When rhombohedral ordered AlAs$_{0.5}$Sb$_{0.5}$ [R3m, #160] is calculated with PET-MAD-S 1.6 (machine-learned potential) (remark: without LO-TO splitting), the highest zone-center phonon is 352 cm-1.
When monoclinic CaWO$_{4}$ [P2/c, #13] (+1.6% (100) biaxial strain) is calculated with vdW-DF-cx, the calculated band gap is 3.14 eV.